Calculated properties

According to r2SCAN+rVV10 on rev-vdW-DF2 geometries, an ordered monolayer of the thiol C7H8S (R-SH → RS* + ½ H2, R = benzyl) on pristine Al(111) (Γ = 3.63 molecules nm⁻², 1/cell) (remark: not checked against measurements; a thicker slab binds a little more weakly) has an energy change per molecule on reaction of the gas with the uncoated surface (negative if energy is released) of -1.55 eV.

At the r2SCAN+rVV10 on rev-vdW-DF2 geometries level, an ordered monolayer of the phosphonic acid C2H7O3P (R-PO(OH)2 → RPO3H* + H*, R = ethyl, H* on a surface anion) on clean GaN(10-10) surface (Γ = 4.06 molecules nm⁻², 2/cell) (remark: not checked against measurements; protons moved, so the layer isn't quite the equation's product) shows an energy change per molecule on reaction of the gas with the uncoated surface (negative if energy is released) of -4.77 eV.